Relaxed structures from a DFT study of interstitial H in amorphous In-Sn-Zn oxide (In:Sn:Zn = 1:1:1)

They can include metastable forms and reference structures, such as a clean host or a free molecule. Learned potentials proposed many of the starting structures, and made any amorphous part.

A periodic cell (HIn20O90Sn20Zn20, charge +1), relaxed in r2SCAN:
151
Lattice="12.3963 0 0 0 12.3963 0 0 0 12.3963" pbc="T T T"
O 11.379 1.181 -0.001
O 2.753 4.79 0.018
Sn 8.94 8.133 0.035
O 7.305 1.294 0.106
Sn 5.562 8.785 0.218
O 1.644 2.353 0.379
O 9.112 6.227 0.48
O 0.553 7.421 0.549
O 7.627 9.582 0.522
O 6.589 4.306 0.635
O 5.218 10.663 0.647
O 4.362 1.795 0.748
O 11.853 5.053 0.722
Zn 9.98 4.431 0.892
In 7.83 11.647 0.964
O 12.117 10.214 1.116
Zn 6.093 2.556 1.217
O 3.025 11.888 1.304
Sn 1.18 4.16 1.353
In 2.5 7.696 1.437
O 9.577 2.428 1.486
Zn 1.381 10.962 1.64
In 7.384 5.81 1.667
O 9.915 11.862 1.697
O 4.613 7.894 1.811
O 9.966 8.325 1.914
Zn 11.682 6.845 1.954
In 11.254 1.348 2.184
In 2.792 1.389 2.232
O 1.881 5.882 2.33
O 0.86 0.287 2.599
O 12.309 3.133 2.575
O 2.665 3.406 2.611
O 2.269 9.443 2.636
In 4.559 11.091 2.601
O 6.552 11.98 2.584
In 10.642 10.181 2.697
O 8.89 4.791 2.839
O 7.036 7.455 2.854
Zn 8.423 2.937 2.985
O 6.41 2.708 3.174
O 5.01 5.383 3.508
Zn 8.697 8.182 3.515
Sn 5.199 7.447 3.675
O 4.223 0.542 3.754
Sn 2.989 5.013 3.802
O 11.566 6.527 3.778
O 8.981 10.049 4.011
Sn 6.492 0.853 4.103
O 4.747 9.63 4.108
O 8.473 1.431 4.219
O 11.173 0.913 4.271
O 3.228 7.211 4.26
O 11.875 10.559 4.306
Zn 0.288 3.227 4.434
In 10.005 5.47 4.541
Sn 2.601 9.128 4.629
Sn 0.54 12.308 4.551
In 5.748 3.942 4.976
O 1.34 4.81 4.973
O 10.62 3.559 5.129
O 8.856 7.099 5.105
O 1.404 1.656 5.165
O 3.689 3.653 5.228
O 2.05 11.023 5.165
O 0.842 8.408 5.348
Zn 0.451 6.505 5.386
Zn 3.535 1.566 5.458
O 5.591 7.358 5.627
O 6.941 11.772 5.573
Sn 9.852 1.666 5.684
O 5.643 1.847 5.656
Sn 8.742 10.567 5.895
O 7.218 4.974 6.018
In 5.543 10.137 6.107
Sn 12.078 9.769 6.185
O 7.386 9.204 6.399
Sn 7.407 7.089 6.48
O 3.638 9.257 6.513
O 11.432 5.877 6.647
O 12.289 11.855 6.563
Zn 2.546 4.611 6.742
O 9.578 12.211 6.709
H 11.36 12.156 6.711
O 10.24 9.51 6.807
O 8.29 2.178 6.94
Zn 11.628 3.86 6.944
O 11.297 1.872 7.076
O 2.023 6.572 7.085
O 2.877 0.531 7.157
Zn 2.673 10.889 7.163
In 6.556 0.966 7.336
In 0.944 1.479 7.342
In 4.104 7.162 7.313
O 4.418 5.028 7.474
O 1.139 3.57 7.62
In 8.227 4.112 7.647
O 0.937 9.792 7.792
O 5.4 11.46 7.814
O 8.601 6.394 7.955
O 6.149 7.496 8.101
O 10.187 4.162 8.276
O 5.075 2.108 8.401
Sn 10.523 6.188 8.414
In 1.212 7.745 8.676
O 11.325 8.008 8.744
In 9.51 0.103 8.903
O 8.482 10.489 8.856
In 3.821 0.499 9.055
Sn 5.065 4.042 9.096
O 7.42 0.518 9.229
O 0.661 0.583 9.193
O 3.313 7.759 9.196
O 7.08 4.221 9.319
O 2.839 10.968 9.3
Zn 1.28 4.257 9.421
Sn 9.952 9.289 9.444
In 6.526 10.913 9.54
O 11.078 10.995 9.503
Sn 0.768 10.985 9.564
O 3.189 4.084 9.927
O 10.04 1.686 10.044
Sn 6.598 7.335 10.018
Zn 10.614 3.64 10.143
O 1.225 6.122 10.1
O 10.809 5.703 10.304
O 5.254 5.854 10.29
O 8.526 7.983 10.302
Zn 3.355 9.346 10.29
O 1.074 9.166 10.415
O 0.128 3.211 10.539
O 5.714 9.175 10.483
O 5.183 12.212 10.6
O 2.794 1.342 10.733
Zn 6.403 1.378 10.692
In 3.243 6.248 10.815
O 5.385 3.026 10.944
Sn 0.689 1.402 11.14
Zn 7.261 4.181 11.262
Zn 12.247 6.05 11.486
O 10.454 9.221 11.494
O 0.648 11.755 11.482
O 9.153 3.658 11.574
O 9.059 12.003 11.56
Sn 3.476 3.001 11.726
Sn 9.314 1.669 11.947
O 3.557 8.161 11.925
Zn 0.038 8.955 12.001
O 6.75 7.231 12.136
In 10.984 11.416 12.138
Zn 4.184 12.267 12.212

A periodic cell (HIn20O90Sn20Zn20, charge +1), relaxed in HSE06:
151
Lattice="12.3963 0 0 0 12.3963 0 0 0 12.3963" pbc="T T T"
O 2.752 4.771 0.006
O 7.322 1.29 0.089
Sn 8.926 8.15 0.058
Sn 5.544 8.783 0.223
O 1.647 2.351 0.366
O 9.103 6.249 0.481
O 7.622 9.593 0.537
O 6.609 4.306 0.636
O 0.568 7.427 0.554
O 4.355 1.795 0.733
O 11.878 5.045 0.723
O 5.201 10.644 0.665
Zn 9.987 4.437 0.869
In 7.867 11.65 0.982
O 12.125 10.231 1.12
Zn 6.093 2.556 1.204
Sn 1.198 4.146 1.347
O 3.04 11.883 1.334
In 2.508 7.685 1.449
O 9.592 2.411 1.476
In 7.393 5.811 1.659
Zn 1.393 10.95 1.703
O 9.933 11.864 1.714
O 4.611 7.898 1.82
O 9.953 8.341 1.922
Zn 11.715 6.826 1.959
In 2.805 1.385 2.226
In 11.271 1.356 2.182
O 1.905 5.861 2.32
O 0.872 0.297 2.615
O 12.327 3.13 2.567
O 2.667 3.393 2.614
In 4.591 11.11 2.615
O 6.568 12.009 2.572
O 2.247 9.407 2.651
In 10.644 10.179 2.698
O 8.894 4.784 2.817
O 7.02 7.428 2.861
Zn 8.434 2.925 2.967
O 6.423 2.702 3.173
O 4.994 5.383 3.521
Zn 8.674 8.192 3.522
O 4.239 0.551 3.749
Sn 5.189 7.438 3.678
Sn 2.991 5 3.801
O 11.562 6.51 3.78
O 8.979 10.058 4.002
Sn 6.511 0.858 4.108
O 4.742 9.642 4.102
O 8.48 1.438 4.23
O 11.178 0.938 4.271
O 3.231 7.218 4.256
O 11.878 10.579 4.29
Zn 0.295 3.226 4.429
In 9.993 5.464 4.507
Sn 2.606 9.126 4.633
Sn 0.533 12.322 4.556
In 5.75 3.934 4.96
O 1.353 4.816 4.968
O 10.605 3.578 5.137
O 8.832 7.065 5.092
O 1.402 1.651 5.176
O 3.7 3.66 5.229
O 2.025 11.013 5.166
O 0.843 8.419 5.337
Zn 0.444 6.509 5.391
Zn 3.539 1.569 5.46
O 5.595 7.375 5.626
O 6.944 11.766 5.553
Sn 9.851 1.676 5.691
O 5.658 1.845 5.651
Sn 8.751 10.572 5.878
O 7.176 4.976 6.035
In 5.556 10.132 6.093
Sn 12.09 9.785 6.161
O 7.399 9.21 6.386
Sn 7.402 7.09 6.479
O 3.651 9.267 6.499
O 12.278 11.859 6.551
Zn 2.541 4.629 6.746
O 11.468 5.889 6.7
O 10.256 9.522 6.736
O 9.558 12.215 6.718
H 11.354 12.158 6.703
O 8.28 2.189 6.926
Zn 11.619 3.874 6.954
O 11.305 1.883 7.054
O 2.039 6.6 7.088
O 2.871 0.539 7.165
Zn 2.669 10.888 7.161
In 6.556 0.973 7.336
In 0.941 1.488 7.345
In 4.112 7.17 7.329
O 4.402 5.041 7.507
O 1.142 3.568 7.622
In 8.208 4.117 7.638
O 0.916 9.788 7.788
O 5.412 11.455 7.792
O 8.597 6.393 7.939
O 6.157 7.508 8.107
O 10.156 4.172 8.266
O 5.076 2.102 8.411
Sn 10.506 6.192 8.419
In 1.208 7.744 8.674
O 11.28 8.015 8.76
In 9.494 0.068 8.915
O 8.481 10.467 8.902
In 3.808 0.501 9.055
Sn 5.065 4.038 9.1
O 7.412 0.495 9.216
O 0.649 0.576 9.18
O 3.309 7.763 9.2
O 7.068 4.194 9.31
O 2.815 10.976 9.295
Zn 1.288 4.25 9.427
Sn 9.941 9.281 9.504
In 6.506 10.91 9.518
Sn 0.747 10.986 9.546
O 11.066 10.978 9.502
O 3.201 4.092 9.934
O 10.011 1.658 10.043
Sn 6.585 7.363 10.028
Zn 10.607 3.618 10.117
O 1.245 6.129 10.096
O 10.835 5.684 10.284
O 5.268 5.867 10.283
O 8.516 7.973 10.33
Zn 3.298 9.341 10.301
O 1.061 9.174 10.405
O 0.123 3.187 10.518
O 5.723 9.188 10.494
O 5.164 12.205 10.588
O 2.775 1.364 10.707
Zn 6.394 1.367 10.684
In 3.257 6.244 10.807
O 5.376 3.024 10.945
Sn 0.69 1.397 11.128
Zn 7.27 4.173 11.257
Zn 12.263 6.037 11.479
O 10.443 9.22 11.523
O 0.633 11.761 11.454
O 9.165 3.643 11.571
O 9.085 12.001 11.595
Sn 3.472 2.993 11.715
Sn 9.325 1.661 11.948
O 3.557 8.146 11.934
Zn 0.044 8.964 12.014
O 6.731 7.251 12.143
In 11.004 11.432 12.162
Zn 4.206 12.253 12.231
O 11.39 1.184 12.394

A periodic cell (HIn20O90Sn20Zn20, charge +1), relaxed in r2SCAN:
151
Lattice="12.3963 0 0 0 12.3963 0 0 0 12.3963" pbc="T T T"
O 2.743 4.784 0.011
Sn 8.938 8.102 0.045
O 11.397 1.17 0.052
O 7.322 1.278 0.112
Sn 5.566 8.774 0.232
O 1.681 2.346 0.424
O 9.105 6.188 0.487
O 0.549 7.385 0.54
O 7.642 9.568 0.527
O 6.63 4.285 0.641
O 4.37 1.784 0.735
O 11.859 5.034 0.726
O 5.244 10.649 0.697
Zn 9.991 4.407 0.883
In 7.852 11.626 0.989
O 12.14 10.218 1.108
Zn 6.112 2.54 1.224
Sn 1.194 4.169 1.372
In 2.511 7.665 1.399
O 3.052 11.879 1.355
O 9.588 2.431 1.484
In 7.395 5.779 1.711
Zn 1.408 10.934 1.699
O 9.931 11.852 1.718
O 4.62 7.855 1.803
O 9.986 8.301 1.914
Zn 11.699 6.819 1.974
In 11.252 1.343 2.233
In 2.807 1.395 2.261
O 1.885 5.884 2.339
O 0.859 0.289 2.573
O 12.318 3.137 2.576
O 2.693 3.42 2.616
O 2.233 9.363 2.606
O 6.587 11.992 2.596
In 10.665 10.16 2.704
In 4.592 11.111 2.662
O 8.921 4.793 2.887
O 7.053 7.45 2.86
Zn 8.479 2.936 3.028
O 6.461 2.722 3.173
O 5.032 5.393 3.488
Zn 8.723 8.156 3.522
O 4.304 0.605 3.741
Sn 5.212 7.459 3.678
Sn 3.005 5.03 3.813
O 11.59 6.54 3.807
O 8.989 10.031 4.005
Sn 6.528 0.873 4.112
O 4.782 9.591 4.097
O 11.232 0.923 4.312
O 8.517 1.429 4.257
O 3.239 7.2 4.286
O 11.894 10.571 4.295
Zn 0.302 3.258 4.43
Sn 0.614 12.289 4.539
In 10.046 5.467 4.593
Sn 2.59 9.115 4.603
O 2.301 11.095 4.898
In 5.78 3.965 4.953
O 1.352 4.837 4.982
O 1.492 1.694 5.06
O 8.871 7.098 5.128
O 10.662 3.538 5.173
O 3.723 3.686 5.234
Zn 3.594 1.611 5.431
Zn 0.476 6.561 5.423
O 0.831 8.498 5.407
O 5.589 7.336 5.636
O 6.898 11.765 5.558
Sn 9.91 1.602 5.739
O 5.691 1.887 5.666
Sn 8.716 10.555 5.88
O 7.231 4.98 6.027
In 5.506 10.16 6.126
Sn 12.048 9.898 6.231
O 7.356 9.21 6.405
Sn 7.407 7.093 6.491
O 3.603 9.3 6.514
O 0.283 11.832 6.507
Zn 2.555 4.621 6.743
O 11.447 5.876 6.67
O 9.468 12.196 6.722
O 10.22 9.53 6.833
O 8.333 2.167 6.988
Zn 11.649 3.852 6.968
Zn 2.527 10.974 7.008
O 2.918 0.57 7.143
O 2.019 6.58 7.066
In 0.983 1.46 7.174
O 11.321 1.846 7.161
In 6.58 0.977 7.343
In 4.098 7.188 7.302
O 4.41 5.054 7.494
O 1.164 3.538 7.61
In 8.236 4.112 7.648
O 0.913 9.745 7.845
O 5.414 11.489 7.846
O 8.605 6.387 7.961
O 6.149 7.503 8.112
O 10.195 4.15 8.289
O 5.096 2.118 8.41
Sn 10.522 6.179 8.434
In 1.2 7.724 8.665
O 11.317 7.995 8.78
In 9.456 0.07 8.868
O 8.465 10.477 8.909
In 3.851 0.493 9.042
H 11.92 0.906 9.045
Sn 5.077 4.054 9.095
O 0.472 0.673 9.159
O 3.303 7.773 9.188
O 7.411 0.528 9.268
O 7.091 4.233 9.327
O 2.771 11.033 9.301
Zn 1.298 4.215 9.415
Sn 9.943 9.275 9.459
O 11.081 10.984 9.499
Sn 0.745 10.926 9.568
In 6.514 10.917 9.572
O 3.203 4.1 9.928
O 10.189 1.573 10.043
Sn 6.597 7.338 10.027
Zn 10.63 3.616 10.136
O 1.222 6.097 10.077
O 10.804 5.681 10.322
O 5.257 5.858 10.3
O 8.534 7.959 10.31
Zn 3.312 9.361 10.283
O 1.094 9.146 10.458
O 5.711 9.179 10.501
O 0.137 3.208 10.572
O 5.158 12.217 10.628
O 2.722 1.399 10.654
Zn 6.396 1.383 10.723
In 3.24 6.249 10.794
O 5.389 3.034 10.948
Sn 0.702 1.435 11.255
Zn 7.277 4.183 11.264
O 0.643 11.789 11.426
O 9.17 3.599 11.53
Zn 12.256 6.031 11.485
O 10.45 9.215 11.506
O 9.073 11.988 11.581
Sn 3.486 2.999 11.717
Sn 9.338 1.635 11.946
O 3.564 8.158 11.914
Zn 0.022 8.927 12.023
O 6.761 7.227 12.141
In 10.995 11.405 12.157
Zn 4.24 12.232 12.279

A periodic cell (HIn20O90Sn20Zn20, charge +1), relaxed in HSE06:
151
Lattice="12.3963 0 0 0 12.3963 0 0 0 12.3963" pbc="T T T"
O 2.764 4.739 0.003
O 11.421 1.172 0.054
O 7.356 1.285 0.098
Sn 8.906 8.147 0.074
Sn 5.55 8.779 0.218
O 1.704 2.307 0.411
O 9.098 6.229 0.472
O 0.609 7.377 0.53
O 7.589 9.627 0.452
O 6.66 4.296 0.64
O 4.379 1.78 0.722
O 11.924 5 0.72
O 5.162 10.614 0.709
Zn 10.006 4.448 0.859
In 7.888 11.646 0.996
O 12.133 10.227 1.125
Zn 6.122 2.55 1.211
Sn 1.245 4.102 1.342
In 2.552 7.664 1.395
O 3.049 11.884 1.383
O 9.62 2.434 1.476
In 7.423 5.794 1.695
O 9.941 11.874 1.732
O 4.626 7.849 1.799
Zn 1.407 10.927 1.751
O 9.812 8.438 1.917
Zn 12.059 6.612 2.066
In 11.271 1.353 2.235
In 2.829 1.384 2.266
O 1.859 5.862 2.319
O 0.863 0.298 2.595
O 12.358 3.128 2.567
O 2.717 3.407 2.614
O 2.214 9.331 2.612
O 6.587 12.015 2.572
In 10.639 10.176 2.721
In 4.606 11.12 2.668
O 8.935 4.794 2.86
O 7.017 7.415 2.876
Zn 8.492 2.931 3.007
O 6.472 2.718 3.171
O 4.988 5.389 3.507
Zn 8.656 8.209 3.536
O 4.313 0.603 3.74
Sn 5.186 7.445 3.678
Sn 2.987 5.017 3.817
O 11.596 6.56 3.838
O 8.973 10.075 4.039
Sn 6.54 0.874 4.109
O 4.769 9.594 4.086
O 11.231 0.95 4.316
O 8.518 1.431 4.256
O 3.22 7.205 4.262
O 11.884 10.59 4.292
Zn 0.291 3.251 4.432
Sn 0.6 12.3 4.548
In 10.033 5.485 4.553
Sn 2.588 9.12 4.601
In 5.769 3.954 4.937
O 2.275 11.088 4.892
O 1.35 4.84 4.975
O 1.481 1.688 5.078
O 8.837 7.083 5.11
O 10.644 3.57 5.166
O 3.719 3.69 5.239
Zn 3.591 1.608 5.439
O 0.832 8.518 5.403
Zn 0.482 6.57 5.473
O 6.884 11.768 5.547
O 5.577 7.356 5.634
Sn 9.897 1.616 5.74
O 5.696 1.884 5.654
Sn 8.711 10.571 5.904
O 7.178 4.99 6.036
In 5.507 10.16 6.112
Sn 12.05 9.907 6.219
O 7.352 9.22 6.408
Sn 7.392 7.096 6.484
O 3.607 9.31 6.497
O 0.283 11.829 6.506
O 11.465 5.89 6.719
O 9.424 12.221 6.749
Zn 2.549 4.624 6.751
O 10.23 9.559 6.801
O 8.309 2.2 6.949
Zn 11.63 3.866 6.973
Zn 2.512 10.975 7
O 11.321 1.863 7.127
O 2.024 6.599 7.069
O 2.902 0.572 7.156
In 0.971 1.463 7.182
In 6.582 0.989 7.337
In 4.101 7.19 7.312
O 4.389 5.062 7.527
O 1.159 3.534 7.613
In 8.217 4.127 7.63
O 0.889 9.733 7.849
O 5.417 11.489 7.832
O 8.601 6.387 7.938
O 6.152 7.5 8.113
O 10.163 4.162 8.282
O 5.095 2.11 8.411
Sn 10.501 6.182 8.443
In 1.195 7.72 8.673
O 11.277 7.997 8.795
In 9.447 0.039 8.898
O 8.466 10.461 8.949
In 3.851 0.481 9.035
H 11.905 0.892 9.068
Sn 5.086 4.046 9.094
O 7.408 0.512 9.248
O 0.455 0.657 9.153
O 3.296 7.769 9.183
O 7.087 4.206 9.313
O 2.746 11.031 9.303
Zn 1.316 4.198 9.422
Sn 9.935 9.268 9.512
O 11.074 10.965 9.498
Sn 0.728 10.909 9.564
In 6.5 10.915 9.55
O 3.225 4.091 9.935
O 10.182 1.556 10.04
Sn 6.589 7.363 10.03
Zn 10.639 3.599 10.112
O 1.256 6.091 10.074
O 10.85 5.659 10.3
O 5.277 5.864 10.29
O 8.523 7.954 10.325
Zn 3.288 9.351 10.278
O 1.069 9.141 10.464
O 5.701 9.186 10.486
O 2.722 1.399 10.635
O 0.15 3.177 10.565
O 5.153 12.208 10.619
Zn 6.403 1.364 10.72
In 3.264 6.235 10.781
O 5.399 3.025 10.943
Sn 0.714 1.417 11.245
Zn 7.3 4.181 11.257
O 0.631 11.785 11.408
O 9.195 3.595 11.528
Zn 12.287 6.017 11.477
O 10.437 9.217 11.531
O 9.114 12.004 11.603
Sn 3.507 2.973 11.697
O 3.576 8.129 11.905
Sn 9.369 1.642 11.952
O 6.748 7.255 12.14
Zn 0.01 8.923 12.058
In 11.014 11.417 12.187
Zn 4.242 12.22 12.289

A periodic cell (HIn20O90Sn20Zn20, charge -1), relaxed in r2SCAN:
151
Lattice="12.3963 0 0 0 12.3963 0 0 0 12.3963" pbc="T T T"
O 7.321 1.329 0.021
Sn 8.93 8.449 0.054
Sn 5.528 8.759 0.177
O 1.672 2.268 0.366
O 6.997 4.333 0.402
O 9.316 6.534 0.45
O 7.471 9.775 0.441
O 0.62 7.437 0.522
O 4.394 1.805 0.699
O 12.008 5.077 0.685
O 4.941 10.534 0.665
Zn 6.162 2.737 0.951
In 7.835 11.78 1.005
O 12.097 10.208 1.21
Sn 1.256 4.071 1.261
O 2.997 11.916 1.342
Zn 10.437 4.055 1.392
In 2.567 7.683 1.383
In 7.577 5.829 1.545
O 9.51 2.197 1.6
Zn 1.366 10.954 1.696
O 4.642 7.761 1.792
O 9.905 11.84 1.757
Zn 12.085 6.643 2.045
O 9.643 8.59 1.973
In 11.247 1.2 2.205
In 2.879 1.389 2.227
O 1.877 5.842 2.26
O 12.143 3.178 2.449
O 0.856 0.318 2.622
O 2.278 9.391 2.596
In 4.523 11.05 2.64
O 6.501 11.944 2.602
O 2.557 3.357 2.663
O 9.094 4.747 2.776
In 10.599 10.197 2.813
O 6.388 2.624 2.896
Zn 8.291 2.969 2.938
O 7.041 7.305 2.901
Zn 8.564 8.264 3.618
O 4.933 5.258 3.655
Sn 5.191 7.325 3.677
O 4.224 0.565 3.793
Sn 2.914 4.984 3.821
O 11.538 6.593 3.786
Sn 6.385 0.973 4.041
O 4.739 9.52 4.082
O 3.179 7.163 4.236
O 9.017 10.059 4.224
O 11.18 0.903 4.301
O 8.374 1.526 4.279
O 11.962 10.545 4.286
Zn 0.199 3.193 4.364
In 10.021 5.452 4.585
Sn 2.566 9.082 4.599
Sn 0.594 12.305 4.586
O 1.206 4.831 4.89
O 2.255 11.051 4.975
O 10.648 3.499 5.147
O 8.817 7.032 5.112
O 1.34 1.714 5.169
O 3.499 3.623 5.299
Zn 0.422 6.55 5.421
O 0.804 8.457 5.405
Zn 3.487 1.593 5.518
In 5.513 4.233 5.547
O 5.648 2.031 5.648
O 5.556 7.054 5.634
O 6.779 11.835 5.575
Sn 9.807 1.589 5.67
O 7.172 9.106 6.134
In 5.407 10.206 6.052
Sn 8.602 10.488 6.106
Sn 12.035 9.893 6.213
O 7.345 4.975 6.326
Sn 7.413 7.068 6.544
O 3.577 9.201 6.49
O 0.145 11.837 6.514
O 11.364 5.804 6.604
O 9.535 12.146 6.596
Zn 2.363 4.565 6.709
O 10.241 9.431 6.862
Zn 11.44 3.783 6.997
O 2.808 0.524 7.144
O 8.325 2.033 7.096
O 1.978 6.503 7.072
Zn 2.526 10.901 7.068
In 6.505 0.888 7.276
In 0.796 1.37 7.337
O 11.095 1.805 7.263
In 4.096 7.124 7.305
O 4.417 4.953 7.369
O 0.969 3.505 7.588
O 0.902 9.731 7.807
O 5.311 11.39 7.829
O 8.81 7.224 8.047
In 7.863 3.82 8.09
O 6.15 7.409 8.132
O 9.901 4.267 8.296
Sn 10.47 6.217 8.335
O 5.023 1.949 8.383
O 8.301 10.354 8.381
In 9.608 0.316 8.65
In 1.188 7.715 8.674
O 11.395 7.939 8.806
In 3.812 0.358 9.028
Sn 5.186 3.948 9.047
O 3.276 7.727 9.147
Sn 9.827 9.224 9.081
O 7.455 0.371 9.174
O 0.545 0.515 9.227
O 2.754 10.919 9.284
O 10.931 10.961 9.317
Zn 1.35 4.175 9.36
In 6.535 10.819 9.497
Sn 0.663 10.898 9.545
O 3.244 3.965 9.801
O 9.748 1.843 9.991
Zn 10.794 3.502 10.028
O 1.266 6.032 10.06
Sn 6.689 7.223 10.053
O 7.739 5.403 10.245
O 10.903 5.679 10.239
O 5.204 5.802 10.179
Zn 3.374 9.314 10.24
O 8.464 8.304 10.38
O 1.058 9.11 10.431
O 5.661 9.107 10.445
O 0.232 3.102 10.484
Zn 6.456 1.309 10.608
O 5.208 12.133 10.608
O 2.788 1.212 10.727
In 3.273 6.185 10.754
O 5.433 2.954 10.875
H 7.176 4.936 10.921
Sn 0.717 1.289 11.164
Zn 9.311 5.399 11.35
Zn 12.348 6.095 11.467
O 10.511 9.323 11.491
O 0.592 11.643 11.476
Sn 3.528 2.905 11.604
O 9.078 12.057 11.612
O 9.877 3.654 11.865
O 3.561 8.069 11.877
Sn 9.32 1.723 11.971
Zn 0.004 8.982 12.041
O 6.785 7.274 12.179
In 10.94 11.369 12.182
Zn 4.184 12.224 12.213
O 2.805 4.679 12.339
O 11.39 1.142 12.366

A periodic cell (HIn20O90Sn20Zn20, charge -1), relaxed in HSE06:
151
Lattice="12.3963 0 0 0 12.3963 0 0 0 12.3963" pbc="T T T"
O 7.377 1.313 0.004
Sn 8.84 8.353 0.085
Sn 5.514 8.738 0.145
O 1.691 2.262 0.355
O 6.871 4.353 0.422
O 7.473 9.773 0.404
O 9.278 6.463 0.491
O 0.637 7.418 0.53
O 4.914 10.499 0.638
O 4.403 1.815 0.67
O 12.037 5.052 0.689
Zn 6.184 2.69 0.975
In 7.88 11.758 0.984
Sn 1.28 4.045 1.249
O 12.099 10.209 1.187
Zn 10.446 4.051 1.369
In 2.581 7.672 1.364
O 3.013 11.918 1.355
O 9.542 2.204 1.583
In 7.566 5.759 1.589
Zn 1.378 10.952 1.728
O 9.932 11.844 1.738
O 4.641 7.765 1.78
O 9.631 8.574 1.948
Zn 12.15 6.589 2.074
In 11.257 1.208 2.22
In 2.9 1.39 2.206
O 1.896 5.826 2.247
O 12.172 3.169 2.446
O 6.522 11.965 2.544
O 0.833 0.306 2.624
O 2.587 3.356 2.641
O 2.238 9.352 2.58
In 4.568 11.066 2.607
O 9.093 4.726 2.793
In 10.593 10.18 2.769
O 6.438 2.607 2.911
O 7.019 7.256 2.906
Zn 8.35 2.921 2.986
Zn 8.553 8.234 3.578
O 4.243 0.559 3.747
O 4.901 5.293 3.715
Sn 5.164 7.344 3.663
Sn 2.9 4.974 3.821
O 11.531 6.592 3.797
Sn 6.405 0.947 4.026
O 4.734 9.562 4.055
O 8.913 10.092 4.084
O 3.168 7.189 4.229
O 11.151 0.942 4.321
O 8.4 1.455 4.287
O 11.87 10.573 4.292
Zn 0.176 3.193 4.375
In 9.999 5.489 4.591
Sn 2.56 9.105 4.576
Sn 0.539 12.313 4.582
O 1.206 4.846 4.886
O 2.191 11.056 4.928
O 10.618 3.549 5.139
O 8.817 7.094 5.139
O 1.331 1.695 5.16
O 3.474 3.594 5.271
Zn 0.413 6.572 5.448
O 0.796 8.498 5.388
Zn 3.47 1.556 5.486
In 5.476 4.153 5.523
O 6.77 11.823 5.522
O 5.618 1.986 5.608
O 5.556 7.326 5.615
Sn 9.782 1.638 5.733
Sn 8.662 10.566 5.948
In 5.454 10.161 6.057
O 7.239 5.029 6.173
Sn 12.028 9.902 6.221
O 7.288 9.222 6.388
Sn 7.365 7.098 6.525
O 3.573 9.251 6.458
O 0.116 11.842 6.502
O 11.334 5.843 6.641
Zn 2.367 4.583 6.703
O 9.356 12.228 6.724
O 10.206 9.544 6.784
O 8.237 2.221 6.978
Zn 11.458 3.821 6.988
Zn 2.505 10.914 7.008
O 2.805 0.494 7.138
O 1.939 6.545 7.069
In 6.538 0.939 7.248
O 11.143 1.861 7.2
In 0.791 1.37 7.326
O 4.382 4.996 7.307
In 4.065 7.151 7.28
O 0.993 3.507 7.582
O 0.913 9.762 7.812
O 5.365 11.383 7.816
In 7.865 4.004 7.991
O 8.544 6.677 8.097
O 6.096 7.448 8.123
O 5.008 1.972 8.33
O 9.941 4.236 8.345
Sn 10.415 6.221 8.359
In 1.163 7.742 8.682
O 11.274 7.996 8.714
In 9.497 0.075 8.854
O 8.489 10.452 8.858
In 3.838 0.368 9.001
Sn 5.203 3.971 9
O 7.396 0.441 9.145
O 3.245 7.734 9.12
O 0.655 0.513 9.224
O 2.824 10.901 9.34
Zn 1.362 4.165 9.358
Sn 9.96 9.293 9.489
In 6.531 10.847 9.508
O 11.071 10.991 9.471
Sn 0.771 10.912 9.58
O 3.265 3.985 9.779
O 9.814 1.719 9.998
Zn 10.783 3.417 9.978
O 1.262 6.04 10.04
Sn 6.73 7.129 10.005
O 5.176 5.82 10.135
Zn 3.597 9.302 10.15
O 10.887 5.774 10.254
O 7.652 5.298 10.391
O 8.54 8.085 10.391
O 0.928 9.088 10.407
O 5.693 9.093 10.426
O 0.231 3.092 10.471
Zn 6.448 1.335 10.619
O 5.215 12.141 10.602
O 2.827 1.238 10.714
In 3.262 6.189 10.721
O 5.441 2.975 10.827
H 7.128 4.886 11.141
Sn 0.757 1.301 11.153
Zn 9.314 5.388 11.322
Zn 12.362 6.068 11.467
O 10.448 9.296 11.542
O 0.667 11.673 11.499
Sn 3.566 2.924 11.574
O 9.135 12.032 11.604
O 9.883 3.627 11.821
O 3.577 8.041 11.857
Sn 9.366 1.701 11.965
Zn 0.014 8.968 12.077
O 6.798 7.29 12.171
In 11.009 11.402 12.182
Zn 4.158 12.218 12.19
O 2.796 4.667 12.307
O 11.426 1.142 12.37
